{"formula": "disordered bcc Mo₀.₇₅Ta₀.₂₅ alloy slipped on (110) by half the Burgers vector 1/2[11̄1]", "case": "no solute redistribution", "xc": "r²SCAN", "remark": "rough", "expansion normal to the fault [Å]": 0.19}